| formula | case | functional | remark | vertical level above valence band of 4H-SiC (charge 0 to -1) [eV] | relaxation energy after the vertical transition (charge 0 to -1) [eV] | vertical level above valence band of 4H-SiC (charge -1 to 0) [eV] | relaxation energy after the vertical transition (charge -1 to 0) [eV] | mass-weighted displacement ΔQ between the charge states (0/-1) [amu^½ Å] |
|---|---|---|---|---|---|---|---|---|
| H interstitial near the nitrided SiO$_{2}$/4H-SiC interface on the polar faces | 2.1 Å into the 4H-SiC from interface 2, the C face, (000-1), of 4H-SiC against nitrided SiO2, bonded to 1 C at charge +1, bonded to 1 C at charge -1 | HSE06 | one site in one model; this method missed its lab check | 2.06 | 0.50 | 1.05 | 0.51 | 1.2 |